DFT results

Calculations on O_i in amorphous InGaZnO₄ with a low mass density of 5.24 g/cm³ (at a site where it rests at charge 0 as a peroxide ion, with O bonded to Ga at 1.86 Å, In at 2.18 Å, and O bonded to Zn at 2.02 Å, In at 2.18 Å) with DD-PBE0 (remark: a learned potential made the glass; not checked against measurements, and a related check on crystals missed; a single hole may be bound too weakly; one site in one model) yield a transition level below conduction band (0/-1) of 1.03 eV, a transition level below conduction band (-1/-2) of 1.76 eV, a transition level above valence band (0/-1) of 2.69 eV and a transition level above valence band (-1/-2) of 1.97 eV.